Calculated properties

[DFT-HSE06] trigonal Sr3Se2S in P-3m1: high-frequency dielectric constant = 4.52, n = 2.13, refractive index anisotropy (Δn) = 0.003, below-gap reflectance = 0.130, electronic polarizability = 22.6 Å³ per formula unit
[r2SCAN and r2SCAN+rVV10] triclinic Rb2ZnP2Se6 in P-1: high-frequency dielectric constant = 4.97, ε_ionic = 2.55, n = 2.23, refractive index anisotropy (Δn) = 0.310, below-gap reflectance = 0.145, electronic polarizability = 42.6 Å³ per formula unit
[DFT-HSE06] ZrO2 in Pnma: high-frequency dielectric constant = 4.39, n = 2.09, refractive index anisotropy (Δn) = 0.078, below-gap reflectance = 0.125, electronic polarizability = 4.54 Å³ per formula unit [lab value: ZrO2 (baddeleyite, P21/c): size of the birefringence 0.07 (greatest minus least index); ZrO2 (phase not stated): electronic permittivity 4.8 (refractive index squared), refractive index 2.19]
[DFT-HSE06] monoclinic SrSc2F8 in C2/m: high-frequency dielectric constant = 2.50, n = 1.58, refractive index anisotropy (Δn) = 0.034, below-gap reflectance = 0.051, electronic polarizability = 10.1 Å³ per formula unit
[r2SCAN and r2SCAN+rVV10] orthorhombic lanthanum triiodide in Cmcm: high-frequency dielectric constant = 5.05, ε_ionic = 4.10, n = 2.25, refractive index anisotropy (Δn) = 0.237, below-gap reflectance = 0.148, electronic polarizability = 21.4 Å³ per formula unit
[DFT-HSE06] cuspidine (Ca4Si2O7F2): high-frequency dielectric constant = 2.56, n = 1.60, refractive index anisotropy (Δn) = 0.008, below-gap reflectance = 0.053, electronic polarizability = 16.6 Å³ per formula unit [lab value: refractive index 1.595 (cuspidine, at 589 nm, single listed index)]
[r2SCAN and HSE06] orthorhombic Gd3GaO6 in Cmc2_1: high-frequency dielectric constant = 3.81, ε_ionic = 10.7, n = 1.95, refractive index anisotropy (Δn) = 0.032, below-gap reflectance = 0.104, electronic polarizability = 16.0 Å³ per formula unit
[r2SCAN and r2SCAN+rVV10] tetragonal KMgSb in P4/nmm: high-frequency dielectric constant = 6.57, ε_ionic = 4.23, n = 2.56, refractive index anisotropy (Δn) = 0.341, below-gap reflectance = 0.192, electronic polarizability = 14.6 Å³ per formula unit
[PBEsol+U] monoclinic BaV3O8 in P2_1/m: high-frequency dielectric constant = 5.17, ε_ionic = 12.2, n = 2.27, refractive index anisotropy (Δn) = 0.205, below-gap reflectance = 0.151, electronic polarizability = 22.1 Å³ per formula unit
[DFT-r2SCAN] Ba2AsF7 in C2/c: high-frequency dielectric constant = 2.46, ε_ionic = 10.6, n = 1.57, refractive index anisotropy (Δn) = 0.053, below-gap reflectance = 0.049, electronic polarizability = 13.1 Å³ per formula unit
[DFT-HSE06] GaAl2Sb3 in Cc: high-frequency dielectric constant = 11.0, n = 3.32, refractive index anisotropy (Δn) = 0.006, below-gap reflectance = 0.288, electronic polarizability = 31.9 Å³ per formula unit
[DFT-HSE06] triclinic BGGS in P1: high-frequency dielectric constant = 5.10, n = 2.26, refractive index anisotropy (Δn) = 0.065, below-gap reflectance = 0.149, electronic polarizability = 32.6 Å³ per formula unit